DFT results

Compound	Symmetry	System	Method	Remark	Bulk modulus B [GPa]	experimental value
tetragonal Zr<sub>2</sub>VMnGe<sub>2</sub>	P-4m2, no. 115	-	r²SCAN	doubtful	126	-
trigonal RbInBiH	P3m1, no. 156	lattice parameters set to RbGaBiH values	r²SCAN	-	34	-
Sc3Cu4	I4/mmm	-	PBEsol	-	92	-
orthorhombic BAl<sub>3</sub>P<sub>2</sub>As<sub>2</sub>	Cmm2, no. 35	-	GFN1-xTB (tight binding)	-	82	-
tetragonal Sc<sub>4</sub>CAs<sub>2</sub>	I4/mmm, no. 139	lattice parameters set to Sc<sub>4</sub>CSb<sub>2</sub> values	r²SCAN	-	47	-
rhombohedral krypton	R-3m, no. 166	-	rVV10	-	5	Kr (fcc, Fm-3m): bulk modulus 3.5 GPa
C5Cl3BrOS	P21/c	-	SevenNet-l3i5+D3(BJ) (machine-learned potential)	-	6	-
cubic ordered Mg<sub>0.25</sub>Zn<sub>0.75</sub>Te	P-43m, no. 215	-	PET-MAD-S 1.6+D3(BJ) (machine-learned potential)	-	46	-
La3In3ZrTe8	R-3m	-	r²SCAN	-	24	-
Al2ZnSnN4	Pm	on the lattice of Sc2ZnSnN4	PBEsol	-	81	-
rhombohedral Nb<sub>6</sub>V<sub>7</sub>	R-3m, no. 166	-	PET-OMat-S (machine-learned potential)	-	166	-
rhombohedral La<sub>4</sub>Zn<sub>2</sub>Al	R-3m, no. 166	-	PBEsol	-	42	-
Zn8Te3Se5	Cm	-	rVV10	-	28	-
orthorhombic Ca<sub>2</sub>CdPBi	Cmc2<sub>1</sub>, no. 36	-	MACE-MPA-0 (machine-learned potential)	-	41	-
monoclinic Cd<sub>3</sub>Hg<sub>2</sub>ZnTe<sub>6</sub>	Cm, no. 8	-	Stillinger-Weber (force field)	-	44	-
tetragonal Au<sub>3</sub>Cu<sub>4</sub>Si	P4/mmm, no. 123	-	PET-OMat-S (machine-learned potential)	-	131	-
AuAlGeSe4	I-4	on the lattice of AuAlSiSe4	PBEsol	-	47	-
orthorhombic hafnium pentatelluride	Cmcm, no. 63	-	r²SCAN+rVV10	-	25	-
ScYSe3	P21/m	-	PBEsol	-	36	-
EuNi2In2	C2/m	-	PBEsol	-	77	-
cubic lead monoxide	Fm-3m, no. 225	-	LDA	-	110	PbO (phase not stated): bulk modulus 23.1 GPa
rhombohedral YInF<sub>6</sub>	R-3, no. 148	-	PBEsol	-	3	-
TaMo	Fd-3m	-	PET-OMat-S (machine-learned potential)	-	222	-
orthorhombic NaAgS	Cmme, no. 67	-	SevenNet-0 (machine-learned potential)	-	28	-